Computed values

- rhombohedral Sr₃Bi₂O₈ in R3̄m: MACE-MPA-0 (machine-learned potential) min. optical phonon freq. at Γ (imag. as negative) -113.7 cm^-1
- trigonal CaMg₂Hf₉P₃ in P3̄m1: MACE-MPA-0 (machine-learned potential) min. optical phonon freq. at Γ (imag. as negative) 18.02 cm^-1
- orthorhombic Zr₂PdSi₂ in Immm: PET-OMat-S (machine-learned potential) min. optical phonon freq. at Γ (imag. as negative) 117.2 cm^-1
- monoclinic TlNaCdS₂ in P2/c: PBEsol min. optical phonon freq. at Γ (imag. as negative) -75.25 cm^-1
- Cu3Pb in I4/mmm: PET-OMat-S (machine-learned potential) min. optical phonon freq. at Γ (imag. as negative) 74.75 cm^-1
- Al4P3As in R3m, on the lattice of Ga4P3As: PBEsol min. optical phonon freq. at Γ (imag. as negative) 66.11 cm^-1, mean high-frequency relative permittivity 8.547, isotropically averaged refractive index n(λ → ∞) 2.924, ne − no 0.001
- PdFe5B2 in Immm: MACE-MPA-0 (machine-learned potential) min. optical phonon freq. at Γ (imag. as negative) 106.2 cm^-1
- monoclinic Pd₇Al₃ in C2/m: MEAM (force field) min. optical phonon freq. at Γ (imag. as negative) 71.54 cm^-1
- trigonal ordered ZnS₀.₂₅Te₀.₇₅ in P3m1: PET-OMat-S (machine-learned potential) min. optical phonon freq. at Γ (imag. as negative) 32.47 cm^-1
- Ag2ScAsSe4 in Imma: PET-MAD-S 1.6 (machine-learned potential) min. optical phonon freq. at Γ (imag. as negative) -86.34 cm^-1
- tetragonal Ba₂YAgO₄ in P4/mmm: PBEsol min. optical phonon freq. at Γ (imag. as negative) -44.76 cm^-1, mean high-frequency relative permittivity 4.507, isotropically averaged refractive index n(λ → ∞) 2.123, ne − no 0.072
- orthorhombic Hf₃SiO in Cmcm: PBEsol min. optical phonon freq. at Γ (imag. as negative) 96.80 cm^-1
- rhombohedral Al₂Fe₃Ge in R3̄m: PET-OMat-S (machine-learned potential) (remark: not the ground state) min. optical phonon freq. at Γ (imag. as negative) 104.3 cm^-1
- hexagonal Zr₃Pd₂PtIn₃ in P6̄2m: MACE-MPA-0 (machine-learned potential) min. optical phonon freq. at Γ (imag. as negative) 67.13 cm^-1
- rhombohedral Mg₂Cd₃S₃Te₂ in R3m: PET-OMAD-S (machine-learned potential) min. optical phonon freq. at Γ (imag. as negative) 23.68 cm^-1
- tetragonal Ba₄Mg₃Cu in P4/mmm: PBEsol min. optical phonon freq. at Γ (imag. as negative) 30.86 cm^-1
- orthorhombic Pd₅Sn in Pmmn: PBEsol min. optical phonon freq. at Γ (imag. as negative) 51.21 cm^-1
- Pt2RhCoAl4 in Cmmm: SevenNet-l3i5 (machine-learned potential) min. optical phonon freq. at Γ (imag. as negative) 61.67 cm^-1
- tetragonal Ru₃PtNiAl₅ in P4mm: PBEsol min. optical phonon freq. at Γ (imag. as negative) 70.01 cm^-1
- hexagonal Mn₄SiC₂As in P6̄m2: PBEsol (remark: not the ground state) min. optical phonon freq. at Γ (imag. as negative) 95.02 cm^-1
- tetragonal Ni₄BSi in P4/mmm: MACE-MPA-0 (machine-learned potential) min. optical phonon freq. at Γ (imag. as negative) 133.7 cm^-1
- cubic As₂Ir₂O₇ in Fd3̄m: MACE-MPA-0 (machine-learned potential) min. optical phonon freq. at Γ (imag. as negative) -292.8 cm^-1
- monoclinic GaAl₄B₃As₈ in Cm: SevenNet-0 (machine-learned potential) min. optical phonon freq. at Γ (imag. as negative) 67.23 cm^-1
- monoclinic Ba₅Hg in C2/m: PET-OMat-S (machine-learned potential) min. optical phonon freq. at Γ (imag. as negative) 19.81 cm^-1
- cubic ScIrCoSi in F4̄3m: PBEsol min. optical phonon freq. at Γ (imag. as negative) 174.5 cm^-1
- hexagonal ordered Si₀.₅Sn₀.₅ in P6₃mc, +1% biaxial strain in the (0001) plane: GFN1-xTB (tight binding) min. optical phonon freq. at Γ (imag. as negative) 26.96 cm^-1
- orthorhombic CsLiSe in Cmcm: PBEsol min. optical phonon freq. at Γ (imag. as negative) -87.50 cm^-1
- hexagonal U₂Ta in P6/mmm: PET-MAD-S 1.6 (machine-learned potential) min. optical phonon freq. at Γ (imag. as negative) 37.27 cm^-1
- cubic LaAg₃O₄ in Pm3̄n: PBEsol min. optical phonon freq. at Γ (imag. as negative) 73.64 cm^-1
- tetragonal Al₄Co₅ in I4/mmm: PBEsol min. optical phonon freq. at Γ (imag. as negative) -84.75 cm^-1
- orthorhombic Sn₂PbSi₅ in Cmm2: SevenNet-0 (machine-learned potential) (remark: doubtful: it relaxed to a cell whose proportions differ from the given one's by over 8%) min. optical phonon freq. at Γ (imag. as negative) 45.95 cm^-1
- HfCo2NiGe2 in P-4m2: MACE-MPA-0 (machine-learned potential) min. optical phonon freq. at Γ (imag. as negative) 45.01 cm^-1